DFT results

Within evGW@r2SCAN, stannite-type Cu₂CdSiTe₄ is found to have a calculated minimum direct energy gap of 1.200 eV.

Ca3NbN3 (Cmcm) was studied in PET-OMat-S (machine-learned potential), where its GH equals 43.40 GPa, its isotropic Young's modulus in the Voigt–Reuss–Hill (VRH) scheme equals 109.8 GPa, its νH equals 0.264, its polycrystalline longitudinal sound velocity equals 6.224 km/s, its polycrystalline transverse sound velocity equals 3.523 km/s and its elastic Debye temperature θD equals 450.9 K.

tetragonal LuZrTi₄Co₆ (I4/mmm, no. 139) was studied in DFT-PBEsol, where its formation enthalpy equals -0.36 eV atom⁻¹.

Within DFT-r2SCAN, trigonal Ge₃Si₂C (P3m1, no. 156) ((101̄0) plane strained biaxially by +1%) is found to have a wavenumber of the lowest-lying optical phonon at the Brillouin zone centre (negative if imaginary) of 78.27 cm^-1.